Computed values

Within TASK on r²SCAN geometries, AlSb (F-43m) at a substitutional Sn doping level of 2.7×10²⁰ cm⁻³ (Al-site dopant fraction x = 1.56%) (neutral dopants in a periodic supercell, lattice constants fixed at the undoped r2SCAN+rVV10 values, without SOC) (remark: not checked against measurements; one dopant per cell can't show mixed charge states) is found to have a host-band free-carrier count per dopant of 0.00. Within r²SCAN+rVV10, the reaction O-ZnMe* + H2O → O-Zn(OH)* + CH4 (co-reactant's ligand exchange; following O-H* + ZnMe2 → O-ZnMe* + CH4; the grafted Zn is bonded to one O and two OH of the surface) on hydroxylated β-Ga₂O₃(010) surface (5.8 terminal OH nm⁻², 5.8 bridging OH nm⁻²) (surface supercell of 1.37 nm²) is found to have a TS distance between the H and C atoms that become bonded of 1.32 Å, a TS distance between the Zn and O atoms that become bonded of 2.79 Å, a d(O–H) at the TS (bond cleaved) of 1.37 Å, a d(Zn–C) at the TS (bond cleaved) of 2.12 Å and a minimum possible magnitude of the imaginary frequency at the saddle point of 950 cm⁻¹.